First-principles data

crystal; system; functional; remark; result
a-InGaZnO4 (6.9 OH/nm²); "Cl atom (bonded to Si; accepting an H bond from O; one of 3 alike) of intact adsorbed SiCl4, coverage 0.86 × 10¹⁴ cm⁻²"; HSE06 ΔSCF on r²SCAN+rVV10 geometries; "its lab check passed, but had no case like this; one small patch, and a learned potential made the glass; the surface is metastable, as it has a lower form; at best metastable, as a reacted form is lower"; core-level Cl 2p3/2 binding energy (from the vacuum level of the adsorbate-free surface, calibrated to one measured line) 203.74 eV
hydroxylated monoclinic HfO2(-111) surface (2.3 terminal OH/nm², 2.3 bridging OH/nm²); "Cl atom (bonded to Si, and to Hf of the surface; Cl-Si 2.26 Å, Cl-surface Hf 2.70 Å) of intact adsorbed SiCl4, coverage 0.76 × 10¹⁴ cm⁻²"; PBEsol ΔSCF on r²SCAN+rVV10 geometries; "its lab check passed, but had no case like this; at best metastable, as a reacted form is lower"; core-level Cl 2p3/2 binding energy (from the vacuum level of the adsorbate-free surface, calibrated to one measured line) 204.16 eV
α-cristobalite SiO2(101) surface with 4.9 single silanol groups per nm²; "Cl atom (in C2H5Cl2HfO2; bonded to Hf; one of 2 alike) of the adsorbed product of the step O-HfCl3* + glycol → O-HfCl2(OCH2CH2OH)* + HCl (earlier: HfCl4 binds at O-H and loses Cl as HCl), coverage 0.61 × 10¹⁴ cm⁻²"; PBEsol ΔSCF on r²SCAN+rVV10 geometries; "its lab check passed, but had no case like this; the product may have lower forms"; core-level Cl 2p3/2 binding energy (from the vacuum level of the adsorbate-free surface, calibrated to one measured line) 204.62 eV
p(2×2) asymmetric-dimer reconstruction of clean Si(100); "Cl atom (bonded to Si; one of 2 alike) of intact adsorbed SiCl2, coverage 0.85 × 10¹⁴ cm⁻²"; PBEsol ΔSCF on r²SCAN+rVV10 geometries; "its lab check passed, but had no case like this; at best metastable, as a reacted form is lower"; core-level Cl 2p3/2 binding energy (from the vacuum level of the adsorbate-free surface, calibrated to one measured line) 204.34 eV
bare Mo(110); "Cl atom (in Cl3Mo; bonded to Mo, and to 3 Mo of the surface) of the adsorbed product of the step MoCl4* → MoCl3* + Cl* (earlier: MoCl5 dissociates at its bond to Cl), coverage 0.89 per nm²"; PBEsol ΔSCF on r²SCAN+rVV10 geometries; "its lab check passed, but had no case like this; the product may have lower forms"; core-level Cl 2p3/2 binding energy (from the Fermi level, calibrated to one measured line) 199.61 eV
bare Ru(0001); "Cl atom (in ClMoO; bonded to Mo) of reacted MoOCl4 (split into ClMoO (on Ru) and 3 × Cl (on Ru)), coverage 0.99 per nm²"; PBEsol ΔSCF on r²SCAN+rVV10 geometries; "its lab check passed, but had no case like this; other products may be lower"; core-level Cl 2p3/2 binding energy (from the Fermi level, calibrated to one measured line) 198.33 eV
pristine (0001) facet of α-phase Al2O3; "Cl atom (in CH3Cl2Si; bonded to Si) of reacted SiMeCl3 (split into CH3Cl2Si (on Al and O) and Cl (on Al)), coverage 0.73 × 10¹⁴ cm⁻²"; PBEsol ΔSCF on r²SCAN+rVV10 geometries; "its lab check passed, but had no case like this; other products may be lower"; core-level Cl 2p3/2 binding energy (from the vacuum level of the adsorbate-free surface, calibrated to one measured line) 204.92 eV
Ir(111) surface with a 1/4 ML (2×2) oxygen overlayer in fcc hollow sites; "Cl atom (in Cl2Si; bonded to Si) of reacted Si2Cl6 (split into Cl2Si (on Ir and O), Cl3OSi (with O from the slab, on Ir) and Cl (on Ir)), coverage 0.98 × 10¹⁴ cm⁻²"; RPBE ΔSCF on r²SCAN+rVV10 geometries; "its lab check passed, but had no case like this; other products may be lower"; core-level Cl 2p3/2 binding energy (from the Fermi level, calibrated to one measured line) 198.79 eV
adsorbate-free Cu (111) facet; Cl atom (bonded to 3 Cu of the surface) of reacted Si(nPr)Cl3 (split into C3H7Cl2Si (on Cu) and Cl (on Cu)), coverage 1.14 × 10¹⁴ cm⁻²; r²SCAN ΔSCF on r²SCAN+rVV10 geometries; "its lab check passed, but had no case like this; other products may be lower"; core-level Cl 2p3/2 binding energy (from the Fermi level, calibrated to one measured line) 198.31 eV
clean NiSi(010) surface (indexed in Pnma with b as the shortest axis); "Cl atom (in CH3Cl2Si; bonded to Si) of reacted SiMeCl3 (split into CH3Cl2Si (on Ni and Si) and Cl (on Si)), coverage 0.89 × 10¹⁴ cm⁻²"; RPBE ΔSCF on r²SCAN+rVV10 geometries; "its lab check passed, but had no case like this; the thin slab distorts; the surface is metastable, as it has a lower form; other products may be lower"; core-level Cl 2p3/2 binding energy (from the Fermi level, calibrated to one measured line) 199.48 eV